Simulation summary

Crystal	Symmetry	Theory	Result
CuSi2O5	P2_1/c, #14	r2SCAN+U+rVV10	magnetization M 0.00 μ_B/atom
(111)-oriented Sc2ZrTaOs4 surface	P4/mmm, #123	r2SCAN	surface energy per unit area 2.98 J m-2
SrCuSi	P21/c	r2SCAN	cell volume per atom 22.6 Å^3/atom
Pd4GeP	Pnma	r2SCAN	mass density 9.99 g/cm³; energy relative to competing phases 30 meV per atom; cohesive energy of the solid 4.43 eV per atom; electronic density of states at the Fermi level N(E_F) 0.29 per eV per atom